At the r2SCAN meta-GGA level, Ti2CoB2 (space group Cmmm) shows a C44 of 159 GPa, a C55 of 223 GPa and a C66 of 151 GPa.
According to r²SCAN+U, ilmenite NiTiO3 (space group R-3) has a C11 of 353 GPa, a C12 of 172 GPa, a C13 of 122 GPa, a C33 of 290 GPa, a C44 of 90.6 GPa and a C14 of 5.9 GPa.
At the r²SCAN+U+rVV10 level, C4F6MoO4 (space group P-1, #2) shows a C45 of -0.1 GPa, a C46 of 0.5 GPa and a C56 of -3.3 GPa.
According to r2SCAN meta-GGA, AlGa5Zn6 (space group C2/m, #12) has a C11 of 84.4 GPa, a C12 of 60.7 GPa, a C13 of 59.0 GPa, a C22 of 87.8 GPa, a C23 of 60.2 GPa and a C33 of 165 GPa.
At the r2SCAN meta-GGA level, Ga3In2Pd (space group P6_3/mmc, #194) shows a C11 of 89.1 GPa, a C12 of 64.8 GPa, a C13 of 55.1 GPa, a C33 of 116 GPa and a C44 of 24.2 GPa.
According to r²SCAN+rVV10, InLaTe3Zn (space group Cmcm, #63) has a C11 of 57.5 GPa, a C12 of 20.4 GPa, a C13 of 9.6 GPa, a C22 of 31.4 GPa, a C23 of 12.0 GPa and a C33 of 57.3 GPa.
At the r2SCAN meta-GGA level, Na2O3Se (space group P2_1/c, #14) shows a C46 of -1.2 GPa.
At the r2SCAN meta-GGA level, CaN2Zn2 (space group P-3m1, #164) shows a C11 of 267 GPa, a C12 of 70.5 GPa, a C13 of 79.9 GPa, a C33 of 224 GPa, a C44 of 91.5 GPa and a C14 of -14.8 GPa.
At the r²SCAN+U level, hexagonal FeO3Y (space group P6_3/mmc, #194) shows a C11 of 258 GPa, a C12 of 126 GPa, a C13 of 141 GPa, a C33 of 241 GPa and a C44 of 98.8 GPa.
At the r2SCAN meta-GGA level, ordered TaGa1.5Al0.5 (space group C2/m, #12) shows a C11 of 188 GPa, a C12 of 101 GPa, a C13 of 80.8 GPa, a C22 of 169 GPa, a C23 of 100 GPa and a C33 of 250 GPa.
At the r²SCAN+U level, Mn6O23Sr12 (space group P-1, #2) shows a C44 of 78.0 GPa, a C55 of 80.0 GPa, a C66 of 74.8 GPa, a C14 of 4.9 GPa, a C15 of -7.0 GPa and a C16 of 4.9 GPa.
According to r²SCAN+rVV10, Cs2HgSiTe4 (space group I-42m, #121) has a C11 of 31.3 GPa, a C12 of 13.0 GPa, a C13 of 9.0 GPa, a C33 of 57.0 GPa, a C44 of 8.1 GPa and a C66 of 5.7 GPa.
According to r2SCAN meta-GGA, LaMg2PtSi (space group I4mm, #107) has a C11 of 135 GPa, a C12 of 35.7 GPa, a C13 of 60.1 GPa, a C33 of 134 GPa, a C44 of 31.8 GPa and a C66 of 41.1 GPa.
At the r2SCAN meta-GGA level, Al9Ca2Pt3 (space group Cmcm, #63) shows a C44 of 90.0 GPa, a C55 of 85.7 GPa and a C66 of 80.1 GPa.
At the r2SCAN meta-GGA level, AsC2Nb4Sb (space group P-6m2, #187) shows a C11 of 309 GPa, a C12 of 112 GPa, a C13 of 152 GPa, a C33 of 322 GPa and a C44 of 129 GPa.
According to r2SCAN meta-GGA, YCuZn2 (space group Cmcm) has a C44 of 31.4 GPa, a C55 of 71.0 GPa and a C66 of 20.3 GPa.